DFT results

[GAM] Al2PAs (P21/m) (remark: doubtful): ε(0) = 12
[r2SCAN] Cs2OsO2F4 (C2/m): ε(0) = 7
[PBEsol] SrBeAsH (P3m1): ε(0) = 14
[PBEsol] Ba2H2Br3Cl (Pm): ε(0) = 9
[GAM] MgK2ZnF6 (magnesium potassium zinc fluoride) (Fm-3m): ε(0) = 8
[r2SCAN] hexagonal ZnSe, [11-20] axis strained uniaxially by -0.5%: ε(0) = 9 [measured: unstrained ZnSe (phase not stated): static permittivity 8.76 (single crystal, 80 K, far-infrared refractive index fit)]
[PBEsol] CsLiZrF6 (cesium lithium zirconium fluoride) (P312): ε(0) = 7
[PBEsol] BaSrCa2P2O (I4mm) (remark: doubtful): ε(0) = 24